Computed values

- Ga2GeSe (I-42d), temperature: 300, grain: 20: Boltzmann equation in PET-MAD, on a structure that the potential relaxed and DFT didn't average κL at 300 K (MLIP, BTE) 8.89 W/m·K, largest principal value of the lattice thermal conductivity tensor at 300 K (machine learning interatomic potential, phonon BTE) 8.91 W/m·K, lowest directional lattice thermal conductivity at 300 K from the Boltzmann transport equation with a machine-learning interatomic potential 8.88 W/m·K, ratio of maximum to minimum directional lattice thermal conductivity at 300 K from the Boltzmann transport equation with a machine learning interatomic potential 1.00, MLIP-BTE average κ_lat at 300 K with no isotope scattering 9.08 W/m·K, mean ratio of phonon linewidth to phonon frequency at 300 K from the Boltzmann equation with MLIP force constants 1.39 %
- defect chalcopyrite zinc aluminum telluride, temperature: 300, grain: 20: Boltzmann equation in PET-MAD, on a structure that the potential relaxed and DFT didn't average κL at 300 K (MLIP, BTE) 6.69 W/m·K, largest principal value of the lattice thermal conductivity tensor at 300 K (machine learning interatomic potential, phonon BTE) 7.12 W/m·K, lowest directional lattice thermal conductivity at 300 K from the Boltzmann transport equation with a machine-learning interatomic potential 6.47 W/m·K, ratio of maximum to minimum directional lattice thermal conductivity at 300 K from the Boltzmann transport equation with a machine learning interatomic potential 1.10, MLIP-BTE average κ_lat at 300 K with no isotope scattering 6.93 W/m·K, mean ratio of phonon linewidth to phonon frequency at 300 K from the Boltzmann equation with MLIP force constants 0.70 %
- ordered Mg0.25Cd0.75Te (I-42m), temperature: 300: Boltzmann equation in PET-MAD, on a structure that the potential relaxed and DFT didn't average κL at 300 K (MLIP, BTE) 4.54 W/m·K, largest principal value of the lattice thermal conductivity tensor at 300 K (machine learning interatomic potential, phonon BTE) 4.61 W/m·K, lowest directional lattice thermal conductivity at 300 K from the Boltzmann transport equation with a machine-learning interatomic potential 4.41 W/m·K, ratio of maximum to minimum directional lattice thermal conductivity at 300 K from the Boltzmann transport equation with a machine learning interatomic potential 1.05, MLIP-BTE average κ_lat at 300 K with no isotope scattering 4.61 W/m·K, mean ratio of phonon linewidth to phonon frequency at 300 K from the Boltzmann equation with MLIP force constants 1.87 %
- InSb (F-43m), temperature: 300: Boltzmann equation in PET-MAD, on a structure that the potential relaxed and DFT didn't average κL at 300 K (MLIP, BTE) 16.43 W/m·K, largest principal value of the lattice thermal conductivity tensor at 300 K (machine learning interatomic potential, phonon BTE) 16.43 W/m·K, lowest directional lattice thermal conductivity at 300 K from the Boltzmann transport equation with a machine-learning interatomic potential 16.43 W/m·K, ratio of maximum to minimum directional lattice thermal conductivity at 300 K from the Boltzmann transport equation with a machine learning interatomic potential 1.00, MLIP-BTE average κ_lat at 300 K with no isotope scattering 16.53 W/m·K, mean ratio of phonon linewidth to phonon frequency at 300 K from the Boltzmann equation with MLIP force constants 0.98 %; vs experimental value: thermal conductivity = 0.18 W/(cm K) (300 K)
- Mg3 Mo1 N4 (Pmn21), temperature: 300, grain: 20: Boltzmann equation in PET-MAD, on a structure that the potential relaxed and DFT didn't average κL at 300 K (MLIP, BTE) 36.65 W/m·K, largest principal value of the lattice thermal conductivity tensor at 300 K (machine learning interatomic potential, phonon BTE) 40.19 W/m·K, lowest directional lattice thermal conductivity at 300 K from the Boltzmann transport equation with a machine-learning interatomic potential 30.51 W/m·K, ratio of maximum to minimum directional lattice thermal conductivity at 300 K from the Boltzmann transport equation with a machine learning interatomic potential 1.32, MLIP-BTE average κ_lat at 300 K with no isotope scattering 39.42 W/m·K, mean ratio of phonon linewidth to phonon frequency at 300 K from the Boltzmann equation with MLIP force constants 0.70 %
- sinoite (disilicon dinitride oxide), temperature: 300: Boltzmann equation in PET-MAD, on a structure that the potential relaxed and DFT didn't average κL at 300 K (MLIP, BTE) 80.95 W/m·K, largest principal value of the lattice thermal conductivity tensor at 300 K (machine learning interatomic potential, phonon BTE) 86.47 W/m·K, lowest directional lattice thermal conductivity at 300 K from the Boltzmann transport equation with a machine-learning interatomic potential 73.60 W/m·K, ratio of maximum to minimum directional lattice thermal conductivity at 300 K from the Boltzmann transport equation with a machine learning interatomic potential 1.17, MLIP-BTE average κ_lat at 300 K with no isotope scattering 82.19 W/m·K, mean ratio of phonon linewidth to phonon frequency at 300 K from the Boltzmann equation with MLIP force constants 0.37 %
- AgIn3P2Te2 (P-4m2), temperature: 300: Boltzmann equation in PET-MAD, on a structure that the potential relaxed and DFT didn't average κL at 300 K (MLIP, BTE) 2.34 W/m·K, largest principal value of the lattice thermal conductivity tensor at 300 K (machine learning interatomic potential, phonon BTE) 2.81 W/m·K, lowest directional lattice thermal conductivity at 300 K from the Boltzmann transport equation with a machine-learning interatomic potential 1.40 W/m·K, ratio of maximum to minimum directional lattice thermal conductivity at 300 K from the Boltzmann transport equation with a machine learning interatomic potential 2.01, MLIP-BTE average κ_lat at 300 K with no isotope scattering 2.35 W/m·K, mean ratio of phonon linewidth to phonon frequency at 300 K from the Boltzmann equation with MLIP force constants 2.45 %
- Ge1 In1 Se1 (R-3m), temperature: 300, grain: 20: Boltzmann equation in PET-MAD, on a structure that the potential relaxed and DFT didn't average κL at 300 K (MLIP, BTE) 11.39 W/m·K, largest principal value of the lattice thermal conductivity tensor at 300 K (machine learning interatomic potential, phonon BTE) 16.30 W/m·K, lowest directional lattice thermal conductivity at 300 K from the Boltzmann transport equation with a machine-learning interatomic potential 1.55 W/m·K, ratio of maximum to minimum directional lattice thermal conductivity at 300 K from the Boltzmann transport equation with a machine learning interatomic potential 10.51, MLIP-BTE average κ_lat at 300 K with no isotope scattering 11.90 W/m·K, mean ratio of phonon linewidth to phonon frequency at 300 K from the Boltzmann equation with MLIP force constants 0.65 %
- Cs2 Ge1 Te4 (Pnma), temperature: 300: Boltzmann equation in PET-MAD, on a structure that the potential relaxed and DFT didn't average κL at 300 K (MLIP, BTE) 0.338 W/m·K, largest principal value of the lattice thermal conductivity tensor at 300 K (machine learning interatomic potential, phonon BTE) 0.47 W/m·K, lowest directional lattice thermal conductivity at 300 K from the Boltzmann transport equation with a machine-learning interatomic potential 0.24 W/m·K, ratio of maximum to minimum directional lattice thermal conductivity at 300 K from the Boltzmann transport equation with a machine learning interatomic potential 1.99, MLIP-BTE average κ_lat at 300 K with no isotope scattering 0.34 W/m·K, mean ratio of phonon linewidth to phonon frequency at 300 K from the Boltzmann equation with MLIP force constants 3.64 %
- O1 Te1 Zr1 (P4/nmm), temperature: 300: Boltzmann equation in PET-MAD, on a structure that the potential relaxed and DFT didn't average κL at 300 K (MLIP, BTE) 8.72 W/m·K, largest principal value of the lattice thermal conductivity tensor at 300 K (machine learning interatomic potential, phonon BTE) 12.59 W/m·K, lowest directional lattice thermal conductivity at 300 K from the Boltzmann transport equation with a machine-learning interatomic potential 0.97 W/m·K, ratio of maximum to minimum directional lattice thermal conductivity at 300 K from the Boltzmann transport equation with a machine learning interatomic potential 12.92, MLIP-BTE average κ_lat at 300 K with no isotope scattering 8.87 W/m·K, mean ratio of phonon linewidth to phonon frequency at 300 K from the Boltzmann equation with MLIP force constants 2.05 %
- Al1 In2 P3 (Cc), temperature: 300: Boltzmann equation in PET-MAD, on a structure that the potential relaxed and DFT didn't average κL at 300 K (MLIP, BTE) 22.02 W/m·K, largest principal value of the lattice thermal conductivity tensor at 300 K (machine learning interatomic potential, phonon BTE) 24.12 W/m·K, lowest directional lattice thermal conductivity at 300 K from the Boltzmann transport equation with a machine-learning interatomic potential 19.05 W/m·K, ratio of maximum to minimum directional lattice thermal conductivity at 300 K from the Boltzmann transport equation with a machine learning interatomic potential 1.27, MLIP-BTE average κ_lat at 300 K with no isotope scattering 22.07 W/m·K, mean ratio of phonon linewidth to phonon frequency at 300 K from the Boltzmann equation with MLIP force constants 0.63 %
- MgSiN2 (magnesium silicon nitride) (Pna21), temperature: 300: Boltzmann equation in PET-MAD, on a structure that the potential relaxed and DFT didn't average κL at 300 K (MLIP, BTE) 48.46 W/m·K, largest principal value of the lattice thermal conductivity tensor at 300 K (machine learning interatomic potential, phonon BTE) 49.75 W/m·K, lowest directional lattice thermal conductivity at 300 K from the Boltzmann transport equation with a machine-learning interatomic potential 46.25 W/m·K, ratio of maximum to minimum directional lattice thermal conductivity at 300 K from the Boltzmann transport equation with a machine learning interatomic potential 1.08, MLIP-BTE average κ_lat at 300 K with no isotope scattering 50.50 W/m·K, mean ratio of phonon linewidth to phonon frequency at 300 K from the Boltzmann equation with MLIP force constants 0.47 %
- Ag2 S4 Si1 Zn1 (Pc), temperature: 300: Boltzmann equation in PET-MAD, on a structure that the potential relaxed and DFT didn't average κL at 300 K (MLIP, BTE) 0.40 W/m·K, largest principal value of the lattice thermal conductivity tensor at 300 K (machine learning interatomic potential, phonon BTE) 0.45 W/m·K, lowest directional lattice thermal conductivity at 300 K from the Boltzmann transport equation with a machine-learning interatomic potential 0.34 W/m·K, ratio of maximum to minimum directional lattice thermal conductivity at 300 K from the Boltzmann transport equation with a machine learning interatomic potential 1.34, MLIP-BTE average κ_lat at 300 K with no isotope scattering 0.41 W/m·K, mean ratio of phonon linewidth to phonon frequency at 300 K from the Boltzmann equation with MLIP force constants 6.68 %
- Ba3 Nb4 O12 (Im-3m), temperature: 300: Boltzmann equation in PET-OMat, on a structure that the potential relaxed and DFT didn't (remark: without scattering by electrons or spins; metallic, and in good metals electrons carry most of the heat; the lattice part leaves out scattering by electrons, so may be too high) average κL at 300 K (MLIP, BTE) 8.17 W/m·K, largest principal value of the lattice thermal conductivity tensor at 300 K (machine learning interatomic potential, phonon BTE) 8.17 W/m·K, lowest directional lattice thermal conductivity at 300 K from the Boltzmann transport equation with a machine-learning interatomic potential 8.17 W/m·K, ratio of maximum to minimum directional lattice thermal conductivity at 300 K from the Boltzmann transport equation with a machine learning interatomic potential 1.00, MLIP-BTE average κ_lat at 300 K with no isotope scattering 8.20 W/m·K, MLIP lattice thermal conductivity in the a direction at 300 K from the phonon BTE 8.17 W/m·K
- Ag2 Co1 Cu1 O4 (P2/m), temperature: 300: Boltzmann equation in PET-OMat, on a structure that the potential relaxed and DFT didn't (remark: without scattering by spins) average κL at 300 K (MLIP, BTE) 22.28 W/m·K, largest principal value of the lattice thermal conductivity tensor at 300 K (machine learning interatomic potential, phonon BTE) 25.29 W/m·K, lowest directional lattice thermal conductivity at 300 K from the Boltzmann transport equation with a machine-learning interatomic potential 17.97 W/m·K, ratio of maximum to minimum directional lattice thermal conductivity at 300 K from the Boltzmann transport equation with a machine learning interatomic potential 1.41, MLIP-BTE average κ_lat at 300 K with no isotope scattering 22.67 W/m·K, MLIP lattice thermal conductivity in the a direction at 300 K from the phonon BTE 18.00 W/m·K
- Mg1 Ni4 O8 (R-3m), temperature: 300: Boltzmann equation in PET-OMat, on a structure that the potential relaxed and DFT didn't (remark: without scattering by spins) average κL at 300 K (MLIP, BTE) 18.30 W/m·K, largest principal value of the lattice thermal conductivity tensor at 300 K (machine learning interatomic potential, phonon BTE) 24.07 W/m·K, lowest directional lattice thermal conductivity at 300 K from the Boltzmann transport equation with a machine-learning interatomic potential 6.75 W/m·K, ratio of maximum to minimum directional lattice thermal conductivity at 300 K from the Boltzmann transport equation with a machine learning interatomic potential 3.57, MLIP-BTE average κ_lat at 300 K with no isotope scattering 18.75 W/m·K, MLIP lattice thermal conductivity in the a direction at 300 K from the phonon BTE 24.07 W/m·K